We ran ωB97M-V//ωB97X-D3(BJ) on gaseous PtO (name: platinum monoxide) and found that its Pt 6s share of the orbital emptied by vertical ionization is 49 %, its Pt 5d share of the orbital emptied by vertical ionization is 35 %, its O 2p share of the orbital emptied by vertical ionization is 13 % and its root-mean-square radius of the orbital emptied by vertical ionization is 1.4 Å.